| formula | symmetry | case | functional | remark | result |
|---|---|---|---|---|---|
| Pb5HgSe6 | C2/m | - | vdW-DF-C09 | doubtful: it includes the strain energy of another functional's geometry | formation enthalpy -0.54 eV atom⁻¹ |
| Sc6In2O | Fm-3m | - | HSE06 | - | density of states N(E) averaged over approximately EF ± 0.4 eV 0.845 states/eV per atom |
| 2H-WTe2 | P63/mmc | neutral W-on-Te antisite, 24-atom cell | r2SCAN+rVV10 | - | computed HOMO-LUMO gap 0.000 eV |
| NaAlPb₂O₆ | R3, #146 | neutral Al antisite on the Pb site (site 2 of 2), supercell size: 40 atoms, reference: pure elements | PBEsol+D3(BJ) | doubtful: it includes the strain energy of another functional's geometry | formation enthalpy -2.52 eV |